Computed values

Compound; Space group; System; Method; Result; experiment
hexagonal Ni3ZnSi2; P6/mmm; aluminum substitutional on nickel (AlNi), 1 out of 18; r2SCAN meta-GGA; "lattice constant a 4.932 Å; lattice constant c 3.710 Å; mean distance from the doped site to its 10 nearest neighbours 2.495 Å; change in volume per atom 1.288 %"; -
Y2InN; Cmcm; -; DFT (PBEsol); elastic Debye temperature 377.2 K; -
rhombohedral HfSe2; R-3m; 2D sheet, 2 ML; DFT-LDA; calculated band gap 0.17 eV; bulk HfSe2 (P-3m1): band gap 1.1 eV
orthorhombic AgNCO; Cmcm; silicon substitutional on oxygen (SiO), 1 out of 8; mTASK; "net spin moment of the cell 1.998 μB; largest spin moment on one atom 0.372 μB"; -
orthorhombic ScGe2; Cmcm; aluminum substitutional on germanium (AlGe) (next to 2 Ge and 6 Sc), 1 out of 36; HSE06 hybrid DFT; substitution energy 0.47 eV; -
KAsF6; R-3m; (11-20) surface, 15.0 Å film; DFT (PBEsol); ionization energy 9.53 eV; -
orthorhombic LaCoAl(100) surface; Pbcm; t_film = 11.1 Å; HSE06 hybrid DFT; density of states within about 0.2 eV of the Fermi level 0.518 states/eV per atom; -
hexagonal Sc10In3Sb3; P-62m; -; HSE06 hybrid DFT; density of states within about 0.4 eV of the Fermi level 0.514 states/eV per atom; -